Calculated properties

formation of CH3B(CH3)SiCl2CH3 from B(CH3)3 and SiCl2 via gas-phase insertion | ωB97X-D3(BJ) | ΔrS(298 K, 1 bar): -154.7 J/(mol K) | zero-point vibrational energy contribution to the heat of reaction: 6.1 kJ/mol
gas-phase ligand exchange W((CH3)3CN)2(N(CH3)2)2 + AlH3 → WH((CH3)3CN)2(N(CH3)2) + AlH2(N(CH3)2) | ωB97X-D3(BJ) | ΔrS(298 K, 1 bar): 18.5 J/(mol K) | zero-point vibrational energy contribution to the heat of reaction: 9.1 kJ/mol
gas-phase ligand-exchange reaction RuH2Cl2 + AlH3 → RuH3Cl + AlH2Cl | ωB97X-D3(BJ) (remark: a species has a lower, rearranged form; a species is a high-lying singlet, not what would really form) | ΔrS(298 K, 1 bar): 8.4 J/(mol K) | zero-point vibrational energy contribution to the heat of reaction: 6.0 kJ/mol
the gas-phase protolysis TaH(NH2)2Cp2 + NH3 → Ta(NH2)3Cp2 + H2 | ωB97X-D3(BJ) | ΔrS(298 K, 1 bar): -16.7 J/(mol K) | zero-point vibrational energy contribution to the heat of reaction: -25.5 kJ/mol
gas-phase ligand-exchange reaction WO2Cl2 + AlH(CH3)2 → WH(O)2Cl + Al(CH3)2Cl | ωB97X-D3(BJ) | ΔrS(298 K, 1 bar): 9.1 J/(mol K) | zero-point vibrational energy contribution to the heat of reaction: 3.5 kJ/mol
homogeneous gas-phase protolytic reaction between RuF5 and CH3OH producing Ru(CH3O)F4 and HF | ωB97X-D3(BJ) | ΔrS(298 K, 1 bar): -17.4 J/(mol K) | zero-point vibrational energy contribution to the heat of reaction: -5.7 kJ/mol
gas-phase ligand exchange Ir(acac)(cod) + SiH(CH3)3 → IrH(cod) + Si(CH3)3(OC(CH3)(CHC(CH3)(O))), acac: acetylacetonate, cod: 1,5-cyclooctadiene | ωB97X-D3(BJ) | ΔrS(298 K, 1 bar): 45.0 J/(mol K) | zero-point vibrational energy contribution to the heat of reaction: -4.9 kJ/mol
gas-phase reaction between SiH(CH3)3 and CF3 yielding SiH(CH2)(CH3)2 and CHF3 by abstraction | ωB97X-D3(BJ) | ΔrS(298 K, 1 bar): 13.4 J/(mol K) | zero-point vibrational energy contribution to the heat of reaction: -1.7 kJ/mol
formation of Ti(SiHCl2)Cl3 from TiCl4 and SiHCl via gas-phase insertion | ωB97X-D3(BJ) | ΔrS(298 K, 1 bar): -150.2 J/(mol K) | zero-point vibrational energy contribution to the heat of reaction: 9.5 kJ/mol
homogeneous gas-phase protolytic reaction between IrF6 and HI producing IrF5I and HF | ωB97X-D3(BJ) | ΔrS(298 K, 1 bar): 20.9 J/(mol K)
homogeneous gas-phase protolytic reaction between TiH3Cl and H2 producing TiH4 and HCl | ωB97X-D3(BJ) | ΔrS(298 K, 1 bar): 8.8 J/(mol K) | zero-point vibrational energy contribution to the heat of reaction: 1.0 kJ/mol
gas-phase abstraction Ru(CH3)Cp(CO)2 + CH3 → Ru(CH2)Cp(CO)2 + CH4 | ωB97X-D3(BJ) | ΔrS(298 K, 1 bar): 7.0 J/(mol K) | zero-point vibrational energy contribution to the heat of reaction: 2.3 kJ/mol
gas-phase ligand-exchange reaction GeH4 + TiCl4 → GeH3Cl + TiHCl3 | ωB97X-D3(BJ) | ΔrS(298 K, 1 bar): 31.2 J/(mol K) | zero-point vibrational energy contribution to the heat of reaction: -0.6 kJ/mol
gas-phase ligand-exchange reaction ZrF4 + SiH2Cl2 → ZrHF3 + SiHCl2F | ωB97X-D3(BJ) | ΔrS(298 K, 1 bar): 14.7 J/(mol K) | zero-point vibrational energy contribution to the heat of reaction: -3.2 kJ/mol
homogeneous gas-phase protolytic reaction between W(NH2)3Cl3 and NH3 producing W(NH2)4Cl2 and HCl | ωB97X-D3(BJ) | ΔrS(298 K, 1 bar): 4.0 J/(mol K) | zero-point vibrational energy contribution to the heat of reaction: -8.5 kJ/mol
gas-phase abstraction Ru(dmbd)(CO)3 + Br → Ru(CH3C(CH2)C(CH2)CH2)(CO)3 + HBr, dmbd: 2,3-dimethylbutadiene | ωB97X-D3(BJ) | ΔrS(298 K, 1 bar): 30.5 J/(mol K) | zero-point vibrational energy contribution to the heat of reaction: -20.2 kJ/mol